First-principles data

The (100) face of tetragonal MgAgCu [P4/nmm, #129] (7.6 Å thick film) was studied in HSE, where its theoretical energy band gap equals 0.00 eV.

La4Si3 [I-43d] was studied in HSE, where its bulk modulus K equals 53 GPa.

Within AM05, tetragonal La<sub>2</sub>Pd<sub>4</sub>Al<sub>3</sub>Si [P-4m2, #115] is found to have an average DOS within approximately ±0.4 eV of the Fermi level of 0.629 states/eV per atom.

Within GGA-PBEsol, the (010) surface of CdSiN2 [Pna21] (13.3 Å film) is found to have a theoretical minimum vertical band gap of 1.831 eV.

The (001) surface of Pd2Au2AgCu2 [C2/m] (5.9 Å film) was studied in optB88-vdW (remark: doubtful), where its average DOS within approximately ±0.2 eV of the Fermi level equals 0.364 states/eV per atom.

Within r²SCAN+SOC, barium-site lanthanum in orthorhombic Ba<sub>2</sub>CuO<sub>3</sub> [Immm, #71] (1 in every 10 substituted) (remark: doubtful: it includes the strain energy of another functional's geometry) is found to have a ΔE<sub>sub</sub> of -1.95 eV.

Within GGA-PBEsol, rhombohedral In<sub>6</sub>GaP<sub>3</sub>As<sub>4</sub> [R3m, #160] is found to have a bulk modulus K of 61 GPa.

monoclinic Pb<sub>10</sub>S<sub>9</sub>Se [C2/m, #12] was studied in BEEF-vdW, where its theoretical max. energy gap near E<sub>F</sub> equals 0.552 eV and its theoretical energy of the lowest unoccupied state relative to the highest occupied state equals 0.552 eV.

Within r²SCAN, a neutral aluminum-on-phosphorus antisite (next to 1 Al and 3 In) in monoclinic In<sub>2</sub>Al<sub>3</sub>P<sub>4</sub>Sb [Cm, #8] (30 atoms per supercell) is found to have a mean radial shift ⟨Δr⟩ of the defect's first neighbours (negative if inward) of 0.100 Å and a maximum host-atom displacement Δr<sub>max</sub> of 0.167 Å.

Within RS-DDH, hexagonal NaSe [P6<sub>3</sub>/mmc, #194] is found to have a theoretical energy band gap of 1.52 eV.

In substituting for Si in FeSi2 [P4/mmm] (1 in 16) was studied in SevenNet-0 (machine-learned potential), where its ΔE<sub>sub</sub> equals 1.31 eV.

The (100) surface of Sc5SeS5 [C2/m] (16.4 Å film) was studied in r²SCAN, where its work function φ equals 3.40 eV.